DFT results

ScZn2 (P6/mmm), neutral V_Sc, 36-atom cell
functional: mBEEF
near-Fermi-level density of states (DOS, window half-width ≈ 0.4 eV): 0.619 states/eV per atom

Sc2TiZnN (P2/m), Al_Zn, 1 in 6
functional: WC
near-Fermi-level density of states (DOS, window half-width ≈ 0.4 eV): 0.584 states/eV per atom